- SrLa4Te5 (I4/mmm), (100) surface, 4.5 Å film: AM05 mean density of states in a window of roughly ±0.2 eV centred on E_F 1.188 states/eV per atom
- Sc₂CoAl₃ (P6₃/mmc, hexagonal), (10-10) facet, slab thickness = 9.1 Å: HSE06 hybrid DFT mean density of states in a window of roughly ±0.2 eV centred on E_F 0.486 states/eV per atom
- Y₂NiSi₂, (001) thin film, ≈9-Å-thick layer with the outermost Y substituted by Lu, indices in the ordered crystal's lattice basis: DFT (PBEsol) mean density of states in a window of roughly ±0.2 eV centred on E_F 0.506 states/eV per atom
- FeNi₂ (Cmcm, orthorhombic): DFT (PBEsol) mean density of states in a window of roughly ±0.2 eV centred on E_F 0.823 states/eV per atom, degree of spin polarisation around E_F -63.06 %, Hill-averaged shear modulus G_H 102.5 GPa, aggregate Young's modulus Y (VRH) 265.8 GPa, maximum site-projected spin moment 2.676 μB, Poisson's ratio ν_H in the Hill approximation 0.296
- Ti₂MoC₃ (Pnma, orthorhombic), (001) facet, slab thickness = 4.6 Å: DFT (PBEsol) (remark: doubtful) mean density of states in a window of roughly ±0.2 eV centred on E_F 0.613 states/eV per atom
- Ca₄Zn₃In (I4/mmm, tetragonal): r2SCAN+D3(BJ)-ATM mean density of states in a window of roughly ±0.2 eV centred on E_F 0.545 states/eV per atom
- PdAg5Sn2 (P3m1), (11-20) surface, 6.1 Å film: r2SCAN meta-GGA mean density of states in a window of roughly ±0.2 eV centred on E_F 0.294 states/eV per atom
- TiNbMo₂N₄ (P-6m2, hexagonal), (11-20) facet, slab thickness = 5.7 Å: DFT (PBEsol) mean density of states in a window of roughly ±0.2 eV centred on E_F 0.667 states/eV per atom